wurtzite-structure Zn0.67Mg0.33O with 2.08% cation-site occupancy by zirconium and 2.08% charge-compensating metal-site vacancies, stress-free, one quasi-random Zn30Mg16ZrO48 cell, single domain by LDA (remark: the same calculation in r2SCAN+rVV10 missed its lab check) -> piezoelectric constant d33 30.6 pm/V, piezoelectric constant d31 -12.1 pm/V, piezoelectric constant d15 -10.2 pm/V, piezoelectric constant d33,f of a clamped film (along c) 12.69 pm/V